DFT results

Compound  Space group  Case  Method  Remark  Result
bare Al(111)  -  Cl atom (bonded to B) of intact adsorbed BCl3, coverage 0.91 per nm²  r2SCAN ΔSCF on r2SCAN+rVV10 geometries  not checked against measurements  chemical shift of the chlorine 2p3/2 binding energy relative to chlorine bonded to boron in BCl₃ vapour, corrected by adding the work function of the adsorbate-free surface -3.61 eV; initial-state contribution to the Cl 2p3/2 core-level shift relative to Cl bonded to B in gas-phase BCl₃, with the work function of the adsorbate-free surface added -1.29 eV; final-state contribution to the Cl 2p3/2 core-level shift relative to Cl bonded to B in gas-phase BCl₃, with the work function of the adsorbate-free surface added -2.32 eV
[Al(C₁₀H₁₂N₂O₈)(OH)]2- (solvent: water)  -  octahedral, singlet, ligand bound by 2 amine N and 3 carboxyl O; ligand, in any protonation state: ethylenediaminetetraacetate  B3LYP-D4/C-PCM with no outer waters  -  d_min(Al–O_carboxyl) 1.881 Å; longest bonded Al–O(carboxy) distance 1.912 Å; shortest bond length from Al to the ligand's amine N 2.138 Å; longest bond length from Al to the ligand's amine N 2.184 Å; Al–OH distance 1.785 Å
gaseous GaMe2(NMe3)  -  name: dimethyl(trimethylamine)gallium  ωB97M-V//ωB97X-D3(BJ)  -  Ga 4p contribution to the orbital occupied by the extra electron at the optimized anion geometry 39 %; Ga 4s contribution to the orbital occupied by the extra electron at the optimized anion geometry 29 %; C 2p contribution to the orbital occupied by the extra electron at the optimized anion geometry 15 %; H 1s contribution to the orbital occupied by the extra electron at the optimized anion geometry 6 %; C 2s contribution to the orbital occupied by the extra electron at the optimized anion geometry 4 %; residual weight of the relaxed anion's extra-electron orbital after projecting out the occupied free-atom shells 6 %
gas-phase reaction WF6 + cyclo[OSiH2OSiH2] → W(OSiH2OSiH2F)F5  -  second reactant: a molecular model of a siloxane ring of two Si; surface modeled: silica  ωB97M-V//ωB97X-D3(BJ)  -  Eckart tunneling correction factor for the highest transition state at 100 °C 1; Eckart tunneling correction factor for the highest transition state at 200 °C 1; Eckart tunneling correction factor for the highest transition state at 300 °C 1; Eckart tunneling correction factor for the highest transition state at 400 °C 1
amorphous Ga2O3  -  Ga atom (bonded to 4 O at 1.83 to 1.90 Å) (the lower in coupling of 2 such), defect-free, quenched sample 1  r2SCAN  such values missed their lab check; a learned potential made the glass  ⁷¹Ga quadrupolar coupling constant C_Q -25.5 MHz; η_Q 0.32
amorphous-phase ZrO₂  -  one N2 molecule, at one cell's lowest site, centred 0.74 Å from the nearest atom of the undisturbed glass, closest contact N to Zr 2.43 Å  r2SCAN on r2SCAN+rVV10 geometries  not checked against measurements; a learned potential made the glass; bonds of the glass change; for the intact gas, which may also react with the glass  E_sol (vs. free gas, < 0 if bound) 1.97 eV
amorphous Si₃N₄ with areal densities of 4.3 × 10¹⁴ NH₂/cm² and 4.3 × 10¹⁴ NH/cm²  -  C atom (in C6H18HfN3; bonded to 3 H and N; one of 6 alike) of the adsorbed product of the step N-H* + Hf(NMe2)4 → N-Hf(NMe2)3* + HNMe2, coverage 0.86 per nm²  r2SCAN ΔSCF on r2SCAN+rVV10 geometries  its lab check passed, but had no case like this; one small patch, and a learned potential made the glass; the surface is metastable, as it has a lower form; the product may have lower forms  binding energy E_b of the carbon 1s level with respect to the vacuum level of the surface without adsorbates (calibrated to one measured line) 289.91 eV
wurtzite GaN  P63mc  Cr on Ga's site, charge +1, 2 unpaired electrons, no free-carrier scattering, 1e20 defects/cm³, 300 K, relaxation-time approximation  r2SCAN + T-matrix and Boltzmann transport  this method missed its lab check on dopants that give free carriers; the defect's scattering is probably a little low; leaves out scattering by the defect's spin or reorientation; the change in the bonds probably reaches beyond the atoms calculated  ν at 50% cumulative κ_L 2.7 THz; phonon mean free path ℓ at which the normalised accumulated κ is 50% 570 nm
H-covered Si(001)-(2×1) with rebonded SB step edges, apart from the reacting sites  -  reaction SiH4(g) → SiH3* + H* (dissociative adsorption) at two neighbouring rebonded atoms at a step's foot (bare Ge and bare Ge), 4.73 nm² cell  RPBE//r2SCAN+rVV10  r2SCAN+rVV10 missed its lab check on barriers  energy barrier measured from the adsorbed state 0.07 eV; TS energy vs. separated reactants 0.09 eV; E_a,rev 1.56 eV
Y-doped wurtzite Al₀.₈₃Sc₀.₁₇N with Y on 2.08% of cation sites  -  stress-free, one quasi-random Al39Sc8YN48 cell, single domain  HSE06  the same calculation in r2SCAN+rVV10 missed its lab check  piezoelectric charge coefficient (d33) 11.0 pm/V; piezoelectric charge coefficient (d31) -4.2 pm/V; piezoelectric charge coefficient (d15) -3.0 pm/V; effective piezoelectric coefficient d33,f of a clamped film along c 7.11 pm/V
isolated Mo adatom on Ag(111)  -  -  r2SCAN+rVV10  this method missed its lab check on metal adatoms  atomic adsorption energy with respect to the isolated atom (negative means binding) -1.944 eV
reaction AlFBr₂(g) + e⁻ → AlFBr⁺(g) + Br(g) + 2e⁻  -  -  B2GP-PLYP-D3(BJ)//ωB97X-D3(BJ)  not checked against measurements  thermochemical threshold at 0 K 12.20 eV